First-principles data

| crystal | system | theory | remark | result |
|---|---|---|---|---|
| isolated neutral P–Cd atom pair | lowest-lying state found, measured from the free-atom dissociation limit | scalar-relativistic Hartree-Fock | not checked against measurements | interatomic potential at 0.25 Å 7762.8 eV; interatomic potential at 0.3 Å 5166.0 eV; interatomic potential at 0.35 Å 3593.1 eV; interatomic potential at 0.4 Å 2521.7 eV; interatomic potential at 0.45 Å 1811.9 eV; interatomic potential at 0.5 Å 1337.0 eV |
| an isolated pair of neutral Co and Ir atoms | lowest electronic state found, relative to the separate atoms | scalar-relativistic MP2 | not checked against measurements; lacks spin-orbit coupling, which matters here; less sure, as one determinant describes the pair poorly | interatomic potential at 1.8 Å -1.407 eV |